Calculated properties

Crystal & Space group & Case & Method & Remark & Result \\
\hline
Ba2CaB2Se3S3 & P1 & - & PET-OMAD-S (machine-learned potential) & - & incompressibility 38 GPa \\
HfMoGa6 & P4/mmm & Ta substitutional on Hf (Ta(Hf)), sublattice concentration 1/4 & r2SCAN & - & lattice constant a 3.796 Å; cell length c 8.677 Å; average bond length at the dopant site (12 nearest neighbors) 2.820 Å; relative change in volume per atom -0.941 % \\
Tl2Se5 & - & (010)-cut slab, thickness ≈ 12 Å, S substituted for the outermost Se & r2SCAN & - & conduction band minimum below the vacuum level 4.53 eV \\
Y3As2Bi & P-3m1 & (10-10) facet, t_film = 14.3 Å & WC & - & work function φ 3.94 eV \\
AuZn4Ga & P4/mmm & Si substitutional on Ga (Si(Ga)), sublattice concentration 1/4 & WC & doubtful & energy of substitution 0.58 eV \\
VMo & Fd-3m & (311) facet, t_film = 11.0 Å & r2SCAN & - & γ_surf 3.31 J/m2 \\
1T-TaTe2 & P-3m1 & sheet, 2 layers & r²SCAN+D3(BJ) & - & cleavage energy E_cl 0.45 J/m2 \\
Sc6Si2C & Fm-3m & (111) facet, t_film = 10.0 Å & HSE12s & - & work function φ 3.78 eV \\
TlFeBr4 & Pnna & (001) facet, t_film = 5.1 Å & HISS & not the ground state & maximum site-projected spin moment 4.077 μB \\
Pb5CdSe3Te3 & P1 & Sb substitutional on Te (Sb(Te)) (next to 1 Cd and 5 Pb), sublattice concentration 1/6 & LDA & doubtful: it includes the strain energy of another functional's geometry & energy of substitution 1.26 eV \\
Ba3Zn4Ga2 & C2/m & neutral Ga-on-Zn antisite (next to 2 Ga and 1 Zn), 27-atom cell, from the pure elements & r2SCAN & - & formation enthalpy -0.60 eV \\
Hf2TaMoSi2 & Pmc21 & Zr substitutional on Ta (Zr(Ta)), sublattice concentration 1/4 & HSE06 & - & energy of substitution 0.46 eV \\